{"compound": "Cd2CoF6", "space_group": "P42/mnm", "method": "r2SCAN+U", "electron mass (in the ab plane) [m_e]": 0.49, "electron mass (along c) [m_e]": 0.46}
{"compound": "lanthanum aluminum oxide", "space_group": "Imma", "method": "r²SCAN", "electron mass (along a) [m_e]": 0.58, "electron mass (along c) [m_e]": 0.67, "electron mass (along b) [m_e]": 0.76}
{"compound": "MgHf2O5", "space_group": "Cmcm", "method": "r²SCAN", "electron mass (along a) [m_e]": 0.61, "electron mass (along b) [m_e]": 0.64, "electron mass (along c) [m_e]": 0.72}
{"compound": "LiVF6", "space_group": "C2/m", "method": "r²SCAN", "electron mass (along b) [m_e]": 11, "electron mass (at 19° from c) [m_e]": 11, "electron mass (at 19° from the normal to the bc plane) [m_e]": 15}
{"compound": "BaMgMoF7", "space_group": "P21/c", "method": "r2SCAN+U", "electron mass (along a) [m_e]": 49}
{"compound": "Na2H4Te2O7", "space_group": "P-1", "method": "r²SCAN", "electron mass (at 12° from [1−11]) [m_e]": 1.8, "electron mass (at 19° from [1−1−1]) [m_e]": 2.6, "electron mass (at 21° from [110]) [m_e]": 4.0}
{"compound": "C16H20CaO12P2", "space_group": "P-1", "method": "r2SCAN+rVV10", "electron mass (along a) [m_e]": 0.87, "electron mass (at 3° from the normal to the ac plane) [m_e]": 2.2}
{"compound": "Ce5Ta2O12", "space_group": "C2/m", "method": "r2SCAN+U", "electron mass (along c) [m_e]": 2.0, "electron mass (along b) [m_e]": 2.7}
{"compound": "C6H2Cl3NO2", "space_group": "P-1", "method": "r2SCAN+rVV10", "electron mass (at 12° from [111]) [m_e]": 12, "electron mass (at 23° from [11−1]) [m_e]": 24}
{"compound": "Li4MgN3H3", "space_group": "Imm2", "method": "r²SCAN", "electron mass (along a) [m_e]": 0.38, "electron mass (along b) [m_e]": 0.52, "electron mass (along c) [m_e]": 0.54}
{"compound": "CsMg4SbAs2", "space_group": "P4/mmm", "method": "r2SCAN+rVV10", "electron mass (in the ab plane) [m_e]": 0.29, "electron mass (along c) [m_e]": 0.41}
{"compound": "LaCuO3", "space_group": "P4/mbm", "method": "r²SCAN", "electron mass (in the ab plane) [m_e]": 1.0, "electron mass (along c) [m_e]": 0.68}